Computed values

We ran DFT-r2SCAN on grain-boundary Y in fcc Cu, S11 (113)[1-10] symmetric tilt boundary (Γ = 1/0.85 atoms/nm²) (remark: not checked against measurements) and found that its surface segregation energy from a substitutional site in bulk Cu, solute at its most stable site on either fracture surface (negative if bound) is -1.95 eV.